First-principles data

formula, symmetry, case, theory, remark, result
Cu₂GeHgS₂Te₂, "Fmm2, #42", -, HSE06 hybrid DFT, -, calculated energy gap 0.5 eV
CaMn₃O₈Si₂, "Pmn2₁, #31", -, r2SCAN+U, -, shear modulus 51 GPa; Young's modulus 134 GPa
Be₆Mg₂Se₅Te₃, "Pm, #6", -, HSE06 hybrid DFT, -, calculated energy gap 3.5 eV
pyrochlore Lu₂O₇Ti₂, "Fd3̄m, #227", -, "r2SCAN, harmonic", -, "lowest zone-centre optical mode frequency calculated with r2SCAN (negative if imaginary) -18 cm-1; frequency of the top phonon branch at Γ at the r2SCAN level, ignoring LO-TO splitting 802 cm-1; minimum r2SCAN phonon frequency at cell-doubling zone-boundary points (negative if imaginary) -11 cm-1; most negative vibrational frequency with the r2SCAN meta-GGA (0 if all frequencies are real) -18 cm-1; highest frequency in the r²SCAN phonon dispersion 831 cm-1"
Tl2CuVTe4, Fddd, (011) surface, r2SCAN+rVV10, perhaps lowered by a distortion, γ_surf 0.2 J m-2
CNb₃Si₃W₂, "P6₃/mcm, #193", -, r2SCAN meta-GGA, -, average volume per atom 14 Å³ per atom
GeLa₃Te₂, "C2/m, #12", -, r2SCAN+rVV10, -, shear modulus 33 GPa; Young's modulus 84 GPa
SeTeTlY, "P2₁/m, #11", -, HSE06 hybrid DFT, -, calculated smallest valence-to-conduction band separation at the same k-point 1.93 eV; calculated band gap including spin-orbit coupling 1.65 eV